{"compound": "amorphous In-Ga-Zn oxide (In:Ga:Zn = 1:3:2)", "system": "O atom (bonded to 1 In and 3 Zn; to 1 In and 2 Zn without the defect; 3.14 Å from the defect) at an O vacancy (charge 0; the missing O was bonded to 2 In and 2 Zn; nearest metals Zn at 1.4 Å, In at 1.8 Å, Zn at 2.3 Å, In at 3.1 Å and Zn at 3.2 Å)", "method": "DFT-r2SCAN", "remark": "such values missed their lab check; a learned potential made the glass", "C_Q(¹⁷O) [MHz]": -3.20, "EFG asymmetry parameter η": 0.50}
{"compound": "surface-bound CH3O on the mixed Al/Ru-terminated (110) plane of RuAl", "system": "lateral cell area: 1.01 nm²", "method": "r2SCAN+rVV10//rev-vdW-DF2", "remark": "not checked against measurements; the slab's lower magnetic state isn't used", "adlayer formation energy per adsorbate at 1.0 nm⁻², from CH4(g), H2O(g) and H2(g) [eV]": 0.21, "adlayer formation energy per adsorbate at 3.0 nm⁻², from CH4(g), H2O(g) and H2(g) [eV]": 0.23, "adlayer formation energy per adsorbate at 3.9 nm⁻², from CH4(g), H2O(g) and H2(g) [eV]": 0.21, "adlayer formation energy per adsorbate at 5.9 nm⁻², from CH4(g), H2O(g) and H2(g) [eV]": 0.21, "adlayer formation energy per adsorbate at 7.9 nm⁻², from CH4(g), H2O(g) and H2(g) [eV]": 0.28, "adlayer formation energy per adsorbate at 8.9 nm⁻², from CH4(g), H2O(g) and H2(g) [eV]": 0.42}
{"compound": "amorphous InGaZnO4", "system": "In atom (bonded to 5 O; 3.35 Å from the defect) at an O vacancy holding one H (charge -1; as H on metal; the missing O was bonded to 1 Ga and 3 Zn; nearest metals Zn at 1.6 Å, Zn at 1.8 Å, Ga at 1.9 Å, Zn at 2.0 Å and In at 3.4 Å)", "method": "DFT-r2SCAN", "remark": "not checked against measurements; a learned potential made the glass; metals trap two of the electrons, and in HSE06 such forms are almost never as stable as charge +1; without the cell's charged background, about 0.2 eV higher per unit of positive charge; with the core hole its sign may differ", "In 1s binding energy shift in the initial-state approximation, relative to the In mean in the pristine film [eV]": -0.12, "In 1s binding energy shift in the initial-state approximation, relative to the same atom without the defect [eV]": 0.03}
{"compound": "the aqueous cleavage of the Si-As bond of SiF3-AsH2 (a cluster model of arsenic-doped silicon) by HF2⁻", "system": "3 further explicit waters, etchant at 1 mol/L, associative path", "method": "LC-ωPBE-D3(BJ)/SMD//B3LYP-D4", "remark": "this method missed its lab check; the change with temperature is unreliable; rough, as its top isn't a saddle", "log10 k (Eyring, per bond, k in s⁻¹, 80 °C, 1 M etchant)": 6.4}
{"compound": "amorphous oxide of In and Ga in the atomic ratio 1:5", "system": "Ga atom (bonded to 4 O; 2.85 Å from the defect) at interstitial H (charge -1; as H on metal; nearest metals Ga at 1.5 Å, Ga at 2.7 Å, Ga at 2.8 Å, Ga at 2.9 Å and Ga at 3.1 Å)", "method": "DFT-r2SCAN", "remark": "such values missed their lab check; a learned potential made the glass; usually not the lowest form at this charge", "⁷¹Ga quadrupolar coupling constant C_Q [MHz]": 22.4, "EFG asymmetry parameter η": 0.62}
{"compound": "hydroxylated monoclinic HfO2(001), with 7.6 bridging OH per nm²", "system": "band of the bend of OH bonded to two Hf (the 2nd highest in wavenumber of 4 such; one mode per cell) at the reacting site after the step O-H* + O-HfCl3* → (O)2HfCl2* + HCl (earlier: HfCl4 binds at O-H and loses Cl as HCl; one surface proton had also moved), 1.1 nm² cell", "method": "DFT-PBEsol", "remark": "such values missed their lab check in r2SCAN+rVV10; the product may have lower forms", "harmonic frequency [1/cm]": 868}
{"compound": "clean GaP(001)-2×4 with mixed dimers", "system": "reaction H2S(g) → SH* + H* (dissociative adsorption; SH goes to the Ga atom and H to the P atom) at the two atoms of one dimer (bare Ga and bare P), 2.36 nm² cell", "method": "r2SCAN+rVV10", "remark": "its k-points omit Γ, so the gap may be too wide", "E_HOMO (slab, vs. vacuum, before reaction) [eV]": -4.89, "slab ε_LUMO referenced to the vacuum level (before reaction) [eV]": -3.41}
{"compound": "Rh(CH2CHCH2)(CO)2 adsorbed on the Al/Rh-terminated (110) surface of RhAl precovered with Al at 15.8 nm⁻²", "system": "lateral cell area: 1.01 nm²", "method": "rev-vdW-DF2", "remark": "the surface itself rearranges", "Bader charge on the adsorbate (net) [e]": -3.98, "work-function difference between the surface with and without the adsorbate [eV]": 0.04, "highest-frequency harmonic mode of the adsorbate [1/cm]": 3142}
{"compound": "intermediate minimum along the reaction coordinate for Ga–N scission by H3PO4 in the water-solvated GaN model cluster Ga(NH2)2(NH3)-NHGa(NH2)2(NH3)", "system": "3 further explicit waters, etchant at 1 mol/L, a path on which the metal first binds the new group; at this point: with the bond whole and a new group other than water on the metal", "method": "ωB97M-V/SMD//B3LYP-D4", "Wiberg index of the scissile Ga–N bond to the leaving group": 0.44, "central Ga atomic charge (IAO) [e]": 1.20, "IAO charge on the leaving N [e]": -0.92}
{"compound": "oxygen interstitial defect in amorphous In-Ga-Zn oxide of metal composition In:Ga:Zn = 2:1:1", "system": "site where the defect resides as a peroxide in charge state 0, first O coordinated by In (2.25, 2.34 Å), second O by In (2.23, 2.29, 2.30 Å), Fermi level at the conduction band minimum, relative to ½O2", "method": "DFT-r2SCAN", "remark": "a learned potential made the glass; not checked against measurements, and a related check on crystals missed; a single hole may be bound too weakly; one site in one model; includes a lasting rearrangement of the glass", "formation energy at charge -1 [eV]": 0.22}
{"compound": "gaseous Ni(acac)", "system": "name: (acetylacetonato)nickel", "method": "G0W0@ωB97X-D3(BJ)//ωB97X-D3(BJ)", "remark": "not checked against measurements", "binding energy of occupied level 19 counted down from the HOMO, degenerate levels counted once [eV]": 14.5, "binding energy of occupied level 20 counted down from the HOMO, degenerate levels counted once [eV]": 15.0, "binding energy of occupied level 21 counted down from the HOMO, degenerate levels counted once [eV]": 16.0, "binding energy of occupied level 22 counted down from the HOMO, degenerate levels counted once [eV]": 16.3, "binding energy of occupied level 23 counted down from the HOMO, degenerate levels counted once [eV]": 16.4, "binding energy of occupied level 24 counted down from the HOMO, degenerate levels counted once [eV]": 17.5}
{"compound": "excess helium atom in a-Ti42Si8N50", "system": "mean of the model structures", "method": "DFT-r2SCAN", "remark": "not checked against measurements; a cell of the glass isn't fully settled; the settled glass's own saddles weren't calculated, which makes the barrier unsure; a learned potential made the glass", "zero-point correction to the activation energy of permeation (from He gas) [eV]": 0.08}